| formula | space group | theory | result |
|---|---|---|---|
| Lu<sub>2</sub>C<sub>3</sub>N<sub>6</sub> | R32, #155 | DFT-HSE06 | Hill-averaged shear modulus G<sub>H</sub> 28.65 GPa; VRH Young's modulus 77.85 GPa; second-order elastic constant C<sub>11</sub> 97.25 GPa; second-order elastic constant C<sub>12</sub> 62.61 GPa; second-order elastic constant C<sub>13</sub> 81.39 GPa; second-order elastic constant C<sub>33</sub> 289.8 GPa |
| Ta<sub>5</sub>Ti<sub>6</sub>NbAl<sub>12</sub> | I4/mmm, #139 | PET-OMAD-S (machine-learned potential) | Hill-averaged shear modulus G<sub>H</sub> 64.93 GPa; VRH Young's modulus 167.0 GPa; highest Gamma-point phonon wavenumber of the calculated cell 348.4 1/cm; energy relative to the composition-weighted average of TiNbAl<sub>2</sub> and TaTiAl<sub>2</sub> in their P4/mmm forms -0.025 meV per atom; ν<sub>VRH</sub> 0.286 |
| Be<sub>2</sub>Si<sub>2</sub>As<sub>3</sub>P | Pm, #6 | SOGGA11 | Hill-averaged shear modulus G<sub>H</sub> 52.53 GPa; VRH Young's modulus 131.1 GPa; highest Gamma-point phonon wavenumber of the calculated cell 605.1 1/cm; energy relative to the composition-weighted average of BeSiP<sub>2</sub> and BeSiAs<sub>2</sub> in their Pmn21 forms 1.676 meV per atom; ν<sub>VRH</sub> 0.247; aggregate compressional wave velocity V<sub>P</sub> 6.464 km s⁻¹ |
| MoGeSi | P4/nmm | PET-OMat-S (machine-learned potential) | Hill-averaged shear modulus G<sub>H</sub> 107.5 GPa; VRH Young's modulus 263.8 GPa; second-order elastic constant C<sub>11</sub> 274.2 GPa; second-order elastic constant C<sub>12</sub> 127.8 GPa; second-order elastic constant C<sub>13</sub> 76.37 GPa; second-order elastic constant C<sub>33</sub> 337.2 GPa |
| Li<sub>2</sub>Al<sub>2</sub>SeTe<sub>3</sub> | C2, #5 | MACE-MPA-0+D3(BJ) (machine-learned potential) | Hill-averaged shear modulus G<sub>H</sub> 14.78 GPa; VRH Young's modulus 39.23 GPa; ν<sub>VRH</sub> 0.327; aggregate compressional wave velocity V<sub>P</sub> 3.767 km s⁻¹; transverse elastic wave velocity in the polycrystal 1.909 km s⁻¹; Debye temperature Θ<sub>D</sub> from the average sound velocity 212.1 K |
| Pd2Ag5 | C2/m | PET-OMat-S (machine-learned potential) | Hill-averaged shear modulus G<sub>H</sub> 34.06 GPa; VRH Young's modulus 92.39 GPa; ν<sub>VRH</sub> 0.356; aggregate compressional wave velocity V<sub>P</sub> 3.808 km s⁻¹; transverse elastic wave velocity in the polycrystal 1.799 km s⁻¹; Debye temperature Θ<sub>D</sub> from the average sound velocity 234.6 K |
| Ti<sub>12</sub>Fe<sub>3</sub>Co | C2/m, #12 | MACE-MPA-0 (machine-learned potential) | Hill-averaged shear modulus G<sub>H</sub> 55.07 GPa; VRH Young's modulus 146.8 GPa; highest Gamma-point phonon wavenumber of the calculated cell 227.6 1/cm; energy relative to the composition-weighted average of Ti<sub>3</sub>Fe and Ti<sub>3</sub>Co in their Immm forms 2.099 meV per atom; ν<sub>VRH</sub> 0.333; aggregate compressional wave velocity V<sub>P</sub> 6.249 km s⁻¹ |
| Co2Pt2Ni4SiGe3 | I4mm | PET-OMat-S (machine-learned potential) | Hill-averaged shear modulus G<sub>H</sub> 51.41 GPa; VRH Young's modulus 140.9 GPa; highest Gamma-point phonon wavenumber of the calculated cell 379.0 1/cm; energy relative to the composition-weighted average of CoPtNi<sub>2</sub>Ge<sub>2</sub> and CoPtNi<sub>2</sub>Si<sub>2</sub> in their P4mm forms 3.557 meV per atom; ν<sub>VRH</sub> 0.370; aggregate compressional wave velocity V<sub>P</sub> 4.847 km s⁻¹ |
| Cd<sub>2</sub>Sn<sub>2</sub>PSb<sub>3</sub> | C2, #5 | PET-OMAD-S (machine-learned potential) | Hill-averaged shear modulus G<sub>H</sub> 20.41 GPa; VRH Young's modulus 53.38 GPa; ν<sub>VRH</sub> 0.308; aggregate compressional wave velocity V<sub>P</sub> 3.608 km s⁻¹; transverse elastic wave velocity in the polycrystal 1.901 km s⁻¹; Debye temperature Θ<sub>D</sub> from the average sound velocity 200.3 K |
| Fe<sub>2</sub>Co<sub>4</sub>CGe<sub>2</sub> | I4/mmm, #139 | PET-OMat-S (machine-learned potential) | Hill-averaged shear modulus G<sub>H</sub> 95.54 GPa; VRH Young's modulus 246.7 GPa; second-order elastic constant C<sub>11</sub> 319.9 GPa; second-order elastic constant C<sub>12</sub> 129.1 GPa; second-order elastic constant C<sub>13</sub> 136.7 GPa; second-order elastic constant C<sub>33</sub> 324.6 GPa |
| Sn<sub>2</sub>ZnO<sub>3</sub> | Pmn2<sub>1</sub>, #31 | MACE-MPA-0+D3(BJ) (machine-learned potential) | Hill-averaged shear modulus G<sub>H</sub> 10.90 GPa; VRH Young's modulus 28.20 GPa; ν<sub>VRH</sub> 0.293 |
| AgCuZnGeTe4 | I-4 | PET-OMAD-S (machine-learned potential) | Hill-averaged shear modulus G<sub>H</sub> 17.79 GPa; VRH Young's modulus 47.73 GPa; second-order elastic constant C<sub>11</sub> 65.61 GPa; second-order elastic constant C<sub>12</sub> 41.95 GPa; second-order elastic constant C<sub>13</sub> 42.77 GPa; second-order elastic constant C<sub>33</sub> 64.77 GPa |